Calculated properties

Within r2SCAN+rVV10, ZnSe₈ (C2) is found to have a volumetric mass density of 5.34 g/cm³ and an atomization energy per atom of 2.66 eV per atom.

Within rev-vdW-DF2, SnLa₂Br₂ (R-3m) is found to have a volumetric mass density of 5.22 g/cm³ and a decomposition energy (negative if stable) of 38 meV/atom.

Co₄Fe₃H (I4/mmm) was studied in PBE, where its volumetric mass density equals 8.18 g/cm³, its decomposition energy (negative if stable) equals 55 meV/atom, its atomization energy per atom equals 4.63 eV per atom and its Fermi-level density of states equals 0.71 per eV per atom.

TiSc₂N₃ (I4/mmm) was studied in r2SCAN, where its volumetric mass density equals 4.67 g/cm³, its decomposition energy (negative if stable) equals 22 meV/atom, its atomization energy per atom equals 6.60 eV per atom and its Fermi-level density of states equals 0.23 per eV per atom.

Within rev-vdW-DF2, Ga₂HTe₂Cl (Cm) is found to have a volumetric mass density of 4.34 g/cm³.

RhRu₃Ta₂B₄ (P1) was studied in r2SCAN, where its volumetric mass density equals 11.99 g/cm³, its decomposition energy (negative if stable) equals 26 meV/atom, its atomization energy per atom equals 7.05 eV per atom and its Fermi-level density of states equals 0.56 per eV per atom.

Within r2SCAN, Sr3TlAs3 (Cm) is found to have a volumetric mass density of 5.43 g/cm³, a decomposition energy (negative if stable) of 81 meV/atom, an atomization energy per atom of 3.32 eV per atom and a Fermi-level density of states of 0.10 per eV per atom.

AuNa₃O (Pm-3m) was studied in r2SCAN, where its volumetric mass density equals 5.01 g/cm³, its decomposition energy (negative if stable) equals 37 meV/atom and its atomization energy per atom equals 2.82 eV per atom.

Within r2SCAN+rVV10, ZnBaRaN₂ (P4/mmm) is found to have a volumetric mass density of 6.57 g/cm³, a decomposition energy (negative if stable) of 7 meV/atom and an atomization energy per atom of 3.61 eV per atom.

α-SeO₂ was studied in r2SCAN+rVV10, where its volumetric mass density equals 4.24 g/cm³, its decomposition energy (negative if stable) equals -197 meV/atom and its atomization energy per atom equals 3.55 eV per atom. As measured, SeO2 (P42/mbc) has a density of 4.161 g/cm³ (downeyite, X-ray).

Within r2SCAN+rVV10, SnGeRu2Se2 (Pm) is found to have a volumetric mass density of 8.30 g/cm³, a decomposition energy (negative if stable) of 56 meV/atom and an atomization energy per atom of 4.72 eV per atom.

LaLuSc2O6 (Pmc21) was studied in r2SCAN, where its volumetric mass density equals 6.58 g/cm³, its decomposition energy (negative if stable) equals 41 meV/atom and its atomization energy per atom equals 7.14 eV per atom.

Within PBEsol, ThY (P4/mmm) is found to have a volumetric mass density of 8.72 g/cm³ and a Fermi-level density of states of 1.26 per eV per atom.

Within r2SCAN, BaNb2O6 (R3m) is found to have a volumetric mass density of 5.51 g/cm³, a decomposition energy (negative if stable) of 29 meV/atom and an atomization energy per atom of 6.64 eV per atom. Experiment gives BaNb2O6 (orthorhombic) a density of 5.44 g/cm³ (298 K).

Within r2SCAN, CuCsTeO₃ (P2₁/m) is found to have a volumetric mass density of 4.86 g/cm³, a decomposition energy (negative if stable) of 34 meV/atom and an atomization energy per atom of 3.75 eV per atom.

AgSrAs (P6₃/mmc) was studied in r2SCAN+rVV10, where its volumetric mass density equals 6.12 g/cm³, its decomposition energy (negative if stable) equals -58 meV/atom and its atomization energy per atom equals 3.65 eV per atom.

Within r2SCAN, ScTlBr₂F₂ (P4/mmm) is found to have a volumetric mass density of 5.00 g/cm³.

ordered Zr₀.₅Ti₀.₅Nb₄ (P4/mmm) was studied in r2SCAN, where its volumetric mass density equals 7.97 g/cm³, its atomization energy per atom equals 6.13 eV per atom and its Fermi-level density of states equals 1.549 per eV per atom.

Within r2SCAN, AgRhTi₄ (P4/mmm) is found to have a volumetric mass density of 6.85 g/cm³, a decomposition energy (negative if stable) of 13 meV/atom, an atomization energy per atom of 4.85 eV per atom and a Fermi-level density of states of 0.54 per eV per atom.

Within PBE, CuSc₂C (P6₃/mmc) is found to have a volumetric mass density of 4.29 g/cm³, a decomposition energy (negative if stable) of 106 meV/atom, an atomization energy per atom of 5.20 eV per atom and a Fermi-level density of states of 0.72 per eV per atom.

Within r2SCAN+rVV10, ZrICl (P2/m) is found to have a volumetric mass density of 5.40 g/cm³, a decomposition energy (negative if stable) of 168 meV/atom, an atomization energy per atom of 4.29 eV per atom and a Fermi-level density of states of 0.38 per eV per atom.

In₂SbO₅ (Cmcm) was studied in r2SCAN, where its volumetric mass density equals 6.12 g/cm³, its atomization energy per atom equals 4.28 eV per atom and its Fermi-level density of states equals 0.092 per eV per atom.

Within r2SCAN, Fe₄V₂H (P4/mmm) is found to have a volumetric mass density of 7.17 g/cm³, a decomposition energy (negative if stable) of 59 meV/atom, an atomization energy per atom of 4.42 eV per atom and a Fermi-level density of states of 0.45 per eV per atom.

Within r2SCAN, RuB₂ (R-3m) is found to have a volumetric mass density of 7.61 g/cm³ and a Fermi-level density of states of 0.516 per eV per atom. Experimentally, RuB2 (Pmmn) has a density of 7.567 g/cm³ (X-ray).

Hg₂BaK (Fm-3m) was studied in PBE, where its volumetric mass density equals 6.53 g/cm³, its decomposition energy (negative if stable) equals 49 meV/atom, its atomization energy per atom equals 1.13 eV per atom and its Fermi-level density of states equals 1.04 per eV per atom.

Within PBE, GaCuSbI (R3m) is found to have a volumetric mass density of 5.34 g/cm³, a decomposition energy (negative if stable) of 118 meV/atom and an atomization energy per atom of 2.65 eV per atom.

Within r2SCAN, AlZr₂C MAX phase is found to have a volumetric mass density of 5.29 g/cm³, a decomposition energy (negative if stable) of 46 meV/atom, an atomization energy per atom of 6.39 eV per atom and a Fermi-level density of states of 0.29 per eV per atom. When it is measured, the density is 5.3 g/cm³ (theoretical density from lattice parameters).

Within r2SCAN+rVV10, Al₂ZnSiP₄ (Pmn2₁) is found to have a volumetric mass density of 2.87 g/cm³, a decomposition energy (negative if stable) of 12 meV/atom and an atomization energy per atom of 4.07 eV per atom.

TaLa₃Sb₅ (P6₃/mcm) was studied in r2SCAN+rVV10, where its volumetric mass density equals 8.07 g/cm³, its decomposition energy (negative if stable) equals 33 meV/atom, its atomization energy per atom equals 4.94 eV per atom and its Fermi-level density of states equals 0.28 per eV per atom.

Within r2SCAN, Cu₂BiYS₄ (Pm) is found to have a volumetric mass density of 5.50 g/cm³ and an atomization energy per atom of 4.22 eV per atom.

Within PBEsol, CaAgAl2 (R-3m) is found to have a volumetric mass density of 4.24 g/cm³ and a Fermi-level density of states of 0.42 per eV per atom.

La₃CaC₆ (R3c) was studied in r2SCAN, where its volumetric mass density equals 5.10 g/cm³, its decomposition energy (negative if stable) equals 73 meV/atom and its Fermi-level density of states equals 0.53 per eV per atom.